First-principles data

Calculations on AuCuPd<sub>2</sub>V<sub>6</sub> [Amm2] (-3% axial strain along [001] at fixed cross-section) with SevenNet-0 (machine-learned potential) yield a minimum optical phonon frequency ω<sub>min</sub> at the Γ point (imaginary modes negative) of 48.13 cm⁻¹.